Calculated properties

formula; space group; case; functional; lowest optical phonon at the zone centre (negative if imaginary) [cm⁻¹]
MgRhPdGa; F-43m; -; HSE06; 153.8
L12 Pd3Sn; Pm-3m, #221; (001) plane strained biaxially by +3.6%, remaining dimensions unchanged; r²SCAN; 71.99
Nb3Zn2In; P4/mmm; -; r²SCAN; 87.30
Ca2PdZn2; Immm, #71; -; HISS; 76.24